Formula & Space group & System & Theory & Remark & Result \\
\hline
tetragonal Ru$_2$Al$_3$ & I4/mmm & La-on-Al substitution, the lowest of the inequivalent sites & DFT (r2SCAN) & not checked against measurements & solution energy of La relative to bulk La and bulk Al 3.52 eV \\
Na_W substitutional defect in amorphous W$_{50}$Si$_{20}$N$_{30}$ & - & mean over sites & DFT (r2SCAN) & not checked against measurements; a learned potential made the glass; only 1 site gave a value; sites were chosen for an easy hop of the host's atom & ΔE‡ for the hop into a neighboring W vacancy 0.81 eV \\
Nb(cyclo[CCHCHCHCH]) adsorbed on Si-terminated NbSi2(10-12) precovered with 15.6 Si per nm² & - & 1.53 nm² cell & rev-vdW-DF2 & the surface itself rearranges; the layer rearranges into a lower form than its reference; the layer has a lower arrangement that the search missed; the layer is metastable & adsorbate net charge from Bader charge analysis -0.03 e; ΔWF on adsorption -0.43 eV; highest adsorbate normal-mode frequency (harmonic approximation) 3147 cm^-1 \\
α-Al2O3 & R-3c & F on O's site next to Zn on Al's site, charge -1, spin 1/2, about C1 symmetry, nucleus: F with 2 Al at 1.75 to 2.10 Å and 1 Zn at 2.06 Å, part of the defect, 2.06 Å from the atom with the most spin & hybrid DFT (HSE06) & this charge is never the stable one; in a test radical the isotropic part was over 25% off the all-electron value & isotropic ¹⁹F hyperfine coupling constant 1920 MHz; anisotropic ¹⁹F hyperfine constant b (A∥ = a + 2b) 155 MHz \\
interstitial H in amorphous In-Ga oxide (In:Ga = 1:1) & - & 180-atom sample no. 2, Fermi level at the conduction band minimum, against ½H2 & DFT (r2SCAN) & a learned potential made the glass; the activation energy is too high, to judge by measurements & E$_f$ + E$_m$ (lowest formation energy, long-range migration barrier), q = +1 0.01 eV \\
non-crystalline Ga-Zn oxide of metal composition Ga:Zn = 1:1 & - & O atom (neighbours Ga at 1.87 Å (which has 4 O), Ga at 1.90 Å (3 O), Zn at 2.05 Å (4 O); 2.06 Å from the defect) at an O vacancy (charge 0; the missing O was bonded to 2 Ga and 1 Zn; nearest metals Ga at 1.4 Å, Zn at 1.9 Å, Ga at 2.0 Å, Ga at 3.3 Å and Ga at 3.4 Å) & r2SCAN with half a core hole & such values missed their lab check; a learned potential made the glass & O K-edge XAS onset shift vs. the same atom in the defect-free structure -0.72 eV; O K-edge absorption centroid shift relative to the same atom without the defect -0.62 eV \\
the transition state of the gas-phase insertion SiF4 + GeH2 → GeH2FSiF3 & - & singlet path & ωB97X-D3(BJ) & - & imaginary frequency magnitude 115 cm^-1; overall charge on the first reactant's atoms by Hirshfeld (stockholder) partitioning -0.23 e \\
amorphous multicomponent oxide with In, Ga and Zn cations in a mole ratio of 2:1:3 & - & O atom (bonded to 2 In and 1 Zn; 3.99 Å from the defect) at an O vacancy (charge 0; the missing O was bonded to 3 In; nearest metals In at 1.9 Å, In at 2.0 Å, In at 2.6 Å, Ga at 2.7 Å and Ga at 3.2 Å) & DFT (r2SCAN) & such values missed their lab check; a learned potential made the glass & ¹⁷O quadrupole coupling constant (C_Q) 4.71 MHz; asymmetry parameter η of the electric field gradient tensor 0.85 \\
a Ga vacancy near the interface of pseudomorphic In0.5Ga0.5As on InP(001) & - & 2.3 Å into the In0.5Ga0.5As from interface 1, at a site bonded to 4 As, Fermi level at the VBM of In0.5Ga0.5As, against α-Ga & DFT (r2SCAN) & one site in one model; not checked against measurements & E$_f$ (q = -2) 3.61 eV; E$_f$ (q = -3) 4.03 eV \\
4-atom Mg cluster on TiN(111) capped by 1 ML F occupying the N sites of the following layer & - & unreacted with the surface & r2SCAN+rVV10 & this method missed its lab check; an idealized termination & E(heaped or upright) − E(flat-lying) -0.03 eV \\
α-cristobalite SiO$_2$(101) surface with 4.9 single silanol groups per nm² & - & Se atom (in C3H9ClSbSeSi; bonded to Si and Sb; accepting an H bond from O) of the adsorbed product of the step O-SbCl2* + Se(SiMe3)2 → O-SbCl(Se(SiMe3))* + SiMe3Cl (earlier: SbCl3 binds at O-H and loses Cl as HCl), coverage 0.61 per nm² & r2SCAN ΔSCF on r2SCAN+rVV10 geometries & not checked against measurements; the product may have lower forms & initial-state part of the Se 3d5/2 shift (relative to Se bonded to 2 Si in gaseous Se(SiMe3)2) 0.94 eV \\
As$_2$Se$_3$ with an amorphous structure & - & reaction Se-Se + H2 → Se-H + H-Se of one molecule with one Se-Se bond, mean over 3 typical bonds & r2SCAN+rVV10 & barely checked against measurements; a learned potential made the glass; probably about 0.2 eV too low, to judge by coupled cluster on molecules; many such bonds gave no path & transition state energy E$_{TS}$ (referenced to the free gas and pristine glass) 1.61 eV; E$_{act}$ with respect to the molecule's most favorable state next to the bond 1.23 eV \\
non-crystalline Ga-Zn oxide of metal composition Ga:Zn = 1:2 & - & Ga atom (bonded to 4 O; 3.94 Å from the defect) at interstitial H (charge +1; as a hydroxyl; nearest metals Ga at 2.4 Å, Zn at 2.5 Å, Zn at 2.5 Å, Zn at 2.7 Å and Zn at 2.7 Å) & HSE06 on r2SCAN geometries & such values missed their lab check; a learned potential made the glass; includes a lasting rearrangement of the glass & gallium-71 quadrupolar coupling C_Q 17.5 MHz \\
sinoite (disilicon dinitride oxide) & - & Mn-on-Si substitution, net spin 3 μB at charge 0 and 4 μB at charge -1 & hybrid DFT (HSE06) & such energies were too low in their lab check & vertical photoluminescence energy for electron capture at charge 0 3.48 eV; vertical photoionisation energy for electron release from charge state -1 5.41 eV; vertical emission energy for radiative hole capture at charge state -1 1.19 eV; vertical optical ionization energy, hole to the valence band, initial charge state 0 3.12 eV \\
Ni(CO)$_4$(ads) → Ni(CO)$_3$(ads) + CO(ads) on NiSi(111) (Ni/Si termination, Ni precoverage 7.8 nm⁻²) & - & 1.16 nm² cell & RPBE//rev-vdW-DF2 & the saddle is mainly another motion than the bond's breaking; the clean surface's value is doubtful & transition-state energy relative to that on the clean surface, both referenced to the gas phase -1.93 eV \\
diamond-cubic germanium & Fd$\bar{3}$m & H at an interstitial site paired with C on a lattice site, at the measured lattice, charge 0, spin 1/2, about C3v symmetry, nucleus: C with 1 H at 1.11 Å and 3 Ge at 2.05 to 2.06 Å, part of the defect, 3.28 Å from the atom with the most spin & hybrid DFT (HSE06) & - & isotropic HFCC for ¹³C 84.0 MHz; dipolar ¹³C hyperfine coupling constant T (A∥ = a$_{iso}$ + 2T) 7.38 MHz; spin density integrated over the atom's Voronoi cell 0.067 electrons; local s-channel spin population (PAW-sphere projection) 0.012 electrons; integrated p spin density inside the atomic PAW sphere 0.042 electrons \\
reaction Hf(NH2)CpCl3* → HfCp(NH)Cl3* + H* on Hf/N-terminated HfN(100) & - & - & r2SCAN+rVV10//rev-vdW-DF2 & the same calculation in rev-vdW-DF2 missed its lab check & reaction barrier measured from the adsorbed reactant 1.00 eV \\
cubic platinum dialuminide & Fm$\bar{3}$m & Hf dissolved, rich limits set by the pure elements or spontaneous vacancies, ignoring other compounds & optB86b-vdW on r2SCAN geometries & the same calculation in r2SCAN missed its lab check & equilibrium activation energy for diffusion by the Al vacancy mechanism, relative to its most stable site (Pt-rich limit) 1.81 eV; equilibrium E$_a$ for Al-vacancy-assisted diffusion from the ground-state site, Al-rich 3.14 eV \\
amorphous In-Ga-Zn oxide (In:Ga:Zn = 2:1:2) & - & In atom (bonded to 6 O; 4.00 Å from the defect) at an O vacancy holding one H (charge +1; as H on metal; the missing O was bonded to 3 In and 1 Zn; nearest metals In at 1.8 Å, Zn at 2.0 Å, In at 2.2 Å, Ga at 3.5 Å and Zn at 3.7 Å) & DFT (r2SCAN) & not checked against measurements; a learned potential made the glass; includes a lasting rearrangement of the glass; without the cell's charged background, about 0.2 eV higher per unit of positive charge; with the core hole its sign may differ & initial-state contribution to the In 1s binding energy shift from the average over In atoms in the defect-free film -0.09 eV; initial-state In 1s core-level binding energy shift relative to the same atom in the defect-free structure 0.31 eV \\
Ir–hfac bond cleavage on Ir(100) (Ir(hfac)(CO)$_2$* → Ir(CO)$_2$* + hfac*) & - & hfac: hexafluoroacetylacetonate & harmonic transition-state theory on RPBE//rev-vdW-DF2 & the barrier may be too low, as DFT didn't follow the whole path; it probably has a faster way to split & 200 °C forward rate constant, log10(k/s⁻¹) 4.2; 300 °C forward rate constant, log10(k/s⁻¹) 5.8; 400 °C forward rate constant, log10(k/s⁻¹) 6.9; log10 k$_b$ (s⁻¹ per site, unit coverages) at 300 °C -2.0; log10 of the reaction probability per gas-surface collision at 300 °C -4.5 \\
non-crystalline In-Ga oxide of metal composition In:Ga = 1:2 & - & O atom (bonded to 2 In and 2 Ga at 1.95 to 2.25 Å), defect-free, quenched sample 6 & DFT (r2SCAN) & such values missed their lab check; a learned potential made the glass & ¹⁷O quadrupole coupling constant (C_Q) 2.65 MHz; asymmetry parameter η of the electric field gradient tensor 0.55 \\
interstitial C near the interface of amorphous Al2O3 on amorphous InGaZn4O7 & - & 1.3 Å into the amorphous Al2O3 from interface 2, bonded to 2 O + 1 Zn at charge +2, bonded to 1 Al + 1 In + 2 O at charge 0 & hybrid DFT (HSE06) & one site in one model; shallow levels aren't counted; its depth differs with its charge & lowest-formation-energy charge state across the whole amorphous InGaZn$_4$O$_7$ band gap 2 e \\
N_O near the a-Al$_2$O$_3$/a-In$_3$GaZn$_2$O$_8$ interface & - & 0.1 Å into the amorphous In3GaZn2O8 from interface 1, at a site bonded to 1 Al + 1 Ga + 1 In & hybrid DFT (HSE06) & one site in one model; the glass itself may hold the carrier; includes a wider rearrangement of the stack; not converged with the cell's size; an unsure charge correction; its depth differs with its charge; this method missed its lab check & ε(+4/+3) − E$_{VBM}$, a-In$_3$GaZn$_2$O$_8$ 1.96 eV; E$_{CBM}$(a-In$_3$GaZn$_2$O$_8$) − ε(+4/+3) 0.30 eV; ε(+4/+3) − E$_{VBM}$, a-Al$_2$O$_3$ 1.79 eV; E$_{CBM}$(a-Al$_2$O$_3$) − ε(+4/+3) 3.65 eV \\
rhombohedral germanium monotelluride & R3m & polar rhombohedral structure, in tension along [2-1-10], other stresses relaxed & DFT (r2SCAN) & - & ρv² of the slowest elastic wave at 2.5% elongation 3.6 GPa \\